Computed values

| crystal | system | functional | remark | adsorbed-product state energy with respect to the isolated reactants [eV] |
|---|---|---|---|---|
| amorphous HfO2 with 6.7 OH/nm² | reaction SiMe3(NEt2) → SiMe3* + NEt2* (with one of the surface's OH pulled off it and onto the Si, so that the unit has no bond to the surface; SiMe3(NEt2) = (diethylamino)trimethylsilane), A = 1.19 nm² per cell | HSE06-D3(BJ)//r2SCAN+rVV10 | not checked against measurements; a product has no bond to the surface, and might desorb; one patch of a glass that a learned potential made | -0.75 |
| clean TiN(100) surface | reaction Mo(CO)6 → Mo(CO)5* + CO* at a full inhibitor layer of CF3COOH (bound by CF3COOH → C2O2F3* + ½ H2; 5.6 per nm²), less one molecule per cell,, A = 1.78 nm² per cell | r2SCAN+rVV10 | not checked against measurements | 0.07 |